| compound | space group | case | method | calculated electronic band gap [eV] |
|---|---|---|---|---|
| NiSbO2 | C2221, orthorhombic | +2% axial strain in the [100] direction | PBEsol | 0.0 |
| InAl2P3 | Imm2, orthorhombic | 1 GPa | HSE06 | 2.2 |
| Ge2BiGaSe5 | Cm, monoclinic | with the lattice vectors of Ge2BiSbSe5 | r2SCAN | 0.8 |
| CdInGaSe2Te2 | C2, monoclinic | 4 GPa | HSEsol | 1.8 |